Computed values

1. HgZnS₂ (space group Pmc2₁, no. 26): vdW-DF-C09 formation energy per atom -0.63 eV/atom
2. BiSbAs₂ (space group R3m, no. 160), point defect Sn(Sb), 1 out of 7: PET-OMAD-S (machine-learned potential) (remark: doubtful: it includes the strain energy of another functional's geometry) substitutional energy -0.25 eV